First-principles data

The (101) surface of Co2CuAl3 (P4/mmm) (5.4 Å film) was studied in PBEsol+SOC, where its density of states within about 0.2 eV of the Fermi level equals 0.697 states/eV per atom, its largest spin moment on one atom equals 0.728 μB and its largest orbital moment on one atom, in size equals 0.067 μB. Within MEAM (force field), Co7Mn3 (P4/mmm, #123) (remark: not the ground state) is found to have a lowest optical phonon at the zone centre (negative if imaginary) of 57.63 cm⁻¹. Within HSE06+D3, a sheet of ZrHfSe3Te (C2/m, #12) (2L) is found to have a cleavage energy of 0.26 J/m2. The (100) surface of SrAg2Al2 (I4/mmm) (4.3 Å film) was studied in SCAN+rVV10, where its calculated band gap equals 0.00 eV. Within r²SCAN, CrZrB (P4/nmm, #129) is found to have a density of states within about 0.4 eV of the Fermi level of 0.593 states/eV per atom. A neutral Cu-on-S antisite in Cu2ZrSSeTe (P-1) (24-atom cell, from the pure elements) was studied in MACE-MPA-0 (machine-learned potential), where its formation energy equals 3.53 eV. A sheet of Ti2ZrSe6 (C2/m, #12) (layer number N = 1) was studied in r²SCAN+D3(BJ)-ATM, where its ionization potential equals 5.50 eV. A K-for-Ba substitution in double perovskite UMgBa2O6 (1 in every 8 substituted) was studied in GGA-PBEsol, where its substitution energy equals 4.12 eV. a Cu4BaP2(110) slab (C2/m, #12) (11.4 Å thick film) was studied in r²SCAN, where its mean distance to the nearest neighbour equals 2.387 Å, its distance between the film's outermost nuclei equals 10.65 Å and its shortest distance between two atoms equals 2.187 Å. Within DFT-LDA, a neutral Se vacancy (site 2 of 2) in CrRbSe2 (R3m, #160) (supercell of 28 atoms) is found to have a net spin moment of the cell of 23 μB and a largest spin moment on one atom of 3.639 μB. The (110) surface of ScZrZn2 (P4/mmm) (9.2 Å film) was studied in HSEsol+SOC (remark: doubtful: it includes the strain energy of another functional's geometry), where its surface energy equals 1.69 J/m2. Within r²SCAN+rVV10, Fe substituting for Cu in CuCr2Te4 (I41/amd) (1 in 4) (remark: doubtful: it includes the strain energy of another functional's geometry) is found to have a substitution energy of 0.69 eV.